DFT results

NbSe4W [P-6m2], neutral W-site vacancy (V(W)), 24-atom cell, chemical potentials of the pure elements by rVV10 => formation enthalpy 3.92 eV
Pb3ZrTi2O9 [Pm], neutral Pb vacancy (8-fold site), 30-atom cell, from the pure elements by LDA (remark: doubtful: it includes the strain energy of another functional's geometry) => formation enthalpy 4.02 eV
As2GeK2 [Ibam], neutral As-site vacancy (V(As)), 30-atom cell, chemical potentials of the pure elements by revPBE+D3(BJ) (remark: doubtful: it includes the strain energy of another functional's geometry) => formation enthalpy 1.50 eV
GeN4Si2 [P21/m], neutral Ge-site vacancy (V(Ge)), 28-atom cell, chemical potentials of the pure elements by AM05 (remark: doubtful: it includes the strain energy of another functional's geometry) => formation enthalpy 8.92 eV
Hf2O8TiZr [P-42m], neutral O-site vacancy (V(O)) (4-fold site), 24-atom cell, chemical potentials of the pure elements by PBEsol => formation enthalpy 5.80 eV
InNi2O6Sb [R3], neutral Sb-site vacancy (V(Sb)), 40-atom cell, chemical potentials of the pure elements by PBE (remark: not the ground state) => formation enthalpy 6.11 eV
Mg3S8Zn5 [Pm], neutral Mg-site vacancy (V(Mg)) (site 3 of 3), 32-atom cell, chemical potentials of the pure elements by PBEsol (remark: doubtful) => formation enthalpy 5.60 eV
Al3In [R-3m], neutral In on the Al site (In(Al)), 36-atom supercell at -1.5% equibiaxial strain parallel to (111), In-rich growth conditions by r2SCAN (remark: doubtful: it includes the strain energy of another functional's geometry) => formation enthalpy 0.41 eV
WSeTe [P63mc], neutral Te interstitial, 24-atom cell, from the pure elements by rev-vdW-DF2 (remark: doubtful: the cell, or its vacuum, may be too small for this result) => formation enthalpy 4.23 eV
S5SeZn6 [P3m1], neutral Zn-site vacancy (V(Zn)) (site 1 of 6), 36-atom cell, chemical potentials of the pure elements by optB88-vdW (remark: doubtful: it includes the strain energy of another functional's geometry) => formation enthalpy 3.96 eV
SnGeSi2O8 [C2], neutral O interstitial, 24-atom cell, from the pure elements by PBE => formation enthalpy 1.66 eV
NbSeTe [Cm], neutral Se-on-Te antisite (site 1 of 3), 27-atom cell, from the pure elements by PBEsol (remark: doubtful: it includes the strain energy of another functional's geometry) => formation enthalpy -0.67 eV
w-boron nitride [P63mc], neutral Li in an interstitial position (Li(i)), 36-atom supercell at +1.5% equibiaxial strain parallel to (0001), B-rich growth conditions by MACE-MPA-0 (machine-learned potential) => formation enthalpy 4.73 eV
t-tellurium, neutral H in an interstitial position (H(i)), 27-atom cell, chemical potentials of the pure elements by PBE (remark: doubtful) => formation enthalpy 1.27 eV
AsHg2I [R3m], neutral Hg on the I site (Hg(I)), 28-atom cell, chemical potentials of the pure elements by PBE => formation enthalpy 1.73 eV
Sc2GaAlS6 [R3], neutral Ga-on-Sc antisite (site 1 of 2), 30-atom cell, from the pure elements by BLYP (remark: doubtful: it includes the strain energy of another functional's geometry) => formation enthalpy 3.78 eV
HfZrCN [R3m], neutral Hf interstitial, 28-atom cell, from the pure elements by PET-OMat-S (machine-learned potential) => formation enthalpy 10.90 eV
Ge5N8Sn [Pm], neutral N-site vacancy (V(N)) (site 7 of 8), 28-atom cell, chemical potentials of the pure elements by PBEsol => formation enthalpy 2.36 eV
BSeTiW [P-6m2], neutral W-site vacancy (V(W)), 32-atom cell, chemical potentials of the pure elements by PBE+rVV10L (remark: doubtful: it includes the strain energy of another functional's geometry) => formation enthalpy 0.82 eV
N2TiZr [P4/mmm], neutral Ti-site vacancy (V(Ti)), 32-atom cell, chemical potentials of the pure elements by MACE-MPA-0 (machine-learned potential) => formation enthalpy 2.52 eV
Cd4Hg2S3Se3 [P1], neutral Cd-site vacancy (V(Cd)) (site 4 of 4), 24-atom cell, chemical potentials of the pure elements by PBEsol => formation enthalpy 3.34 eV
Ba (barium) [Im-3m], neutral C in an interstitial position (C(i)), 32-atom cell, chemical potentials of the pure elements by PBEsol => formation enthalpy 2.09 eV
HgPbPt10Si2 [Pmmm], neutral Pb on the Pt site (Pb(Pt)) (site 3 of 4), 28-atom cell, chemical potentials of the pure elements by SevenNet-l3i5 (machine-learned potential) => formation enthalpy 0.81 eV
Al2As5Ga4N [Pm], neutral Al-site vacancy (V(Al)) (next to 1 N), 24-atom cell, chemical potentials of the pure elements by PBEsol => formation enthalpy 3.27 eV